{"compound": "Zn2VO4", "space_group": "Imma", "method": "r2SCAN50", "calculated largest gap near E_F [eV]": 6.854, "calculated energy separation between the highest filled and lowest empty states [eV]": 6.854, "maximum local spin moment [μB]": 0.867}